DFT results

Ti2NbN3 (titanium niobium nitride) [I4/mmm, no. 139] | DFT (r2SCAN) | incompressibility 304 GPa
Sn7Se2Te5 [C2/m, no. 12] | MACE-MPA-0 (machine-learned potential) | incompressibility 39 GPa
Ca2Y2AgAuSe2Te4 [Amm2, no. 38] | DFT (PBEsol) | incompressibility 51 GPa
SrMg5N2Sb2 [I4/mmm, no. 139] | PET-OMAD-S (machine-learned potential) | incompressibility 73 GPa
Sr2ThCu2S5 (strontium thorium copper sulfide) [C2/m, no. 12] | SG4 | incompressibility 55 GPa
GaTaO4 (gallium tantalum oxide) [I4_1md, no. 109] | PET-OMAD-S (machine-learned potential) | incompressibility 213 GPa
YTi2AlC [P4/mmm] | PET-OMAD-S (machine-learned potential) | incompressibility 115 GPa
BaPbF6 [R-3] | DFT (PBEsol) | incompressibility 37 GPa
Ga2STe2 [Imm2, no. 44] | DFT (r2SCAN) | incompressibility 26 GPa
Cs2GeS3 [C2/m, no. 12] | PET-MAD-S 1.6 (machine-learned potential) | incompressibility 16 GPa
MgGeSbAsO8 [Cm, no. 8] | DFT (PBEsol) | incompressibility 72 GPa
Zr-Pd-Cu-Al compound Zr2PdCu3Al2 [P3m1, no. 156] | MACE-MPA-0 (machine-learned potential) | incompressibility 130 GPa
CaS2 [I4/mcm] | DFT (LDA) | incompressibility 68 GPa
Au-Zn compound Au4Zn [I4/mmm, no. 139] | PET-OMat-S (machine-learned potential) | incompressibility 125 GPa
LaRhAl4Si2 (lanthanum rhodium aluminum silicide) [P4/mmm, no. 123] | DFT (PBEsol) | incompressibility 107 GPa
In3Ga2P2Sb3 [R3m, no. 160] | SevenNet-l3i5 (machine-learned potential) | incompressibility 38 GPa